Computed values

Task: estimate the hybrid DFT (HSE06) result for W substituting for Nb in NbAu2 (space group P6/mmm) (1 in 9).
Answer: density of states within about 0.4 eV of the Fermi level 0.287 states/eV per atom

Task: estimate the DFT-PBEsol result for a tantalum-on-tungsten substitution (site 2 of 2) in TiW₂NbO₈ (space group Pmm2, No. 25) (1 in 4).
Answer: density of states within about 0.4 eV of the Fermi level 0.439 states/eV per atom